Computed values

tetragonal LiAlS2 (I-42d, tetragonal) by DFT (LDA) => calculated band gap 3.2 eV
Zn4Si3GeN8 (P1), at 3 GPa by PBE0 => calculated band gap 5.4 eV
tetragonal GaAl2As2Sb (I-4m2, tetragonal), +2.25% uniaxial deformation along [100], cell otherwise fixed by WC => calculated band gap 0.7 eV
orthorhombic BiNbO4 (Cmc21, orthorhombic) by B3LYP => calculated band gap 4.0 eV; vs experiment: BiNbO4 (phase not stated): band gap 2.6 eV
L10 CoPt (P4/mmm), +1.2% uniaxial strain along [110] by PBEsol+DMFT => calculated band gap 0.0 eV; vs experiment: unstrained CoPt (phase not stated): band gap 0 eV (metallic, no gap)
TaNb3C2As2 (P3m1) by HSE12+SOC => calculated band gap 0.0 eV
trigonal ordered WS1.25Se0.75 (P3m1, trigonal), under an applied pressure of 1 GPa by GFN1-xTB (tight binding) => calculated band gap 0.9 eV
trigonal Cd2ZnTe3 (P3m1, trigonal), under biaxial strain of +0.5% in the (0001) plane by DFT-r2SCAN => calculated band gap 1.2 eV